DFT results

Calculations on the (112) face of Ag3AuCd [#11] with r2SCAN yield a work function φ of 4.38 eV.

With r2SCAN, we obtain for the (011) face of NiPtSi2 [#11] (NSP calculation) a work function φ of 4.87 eV.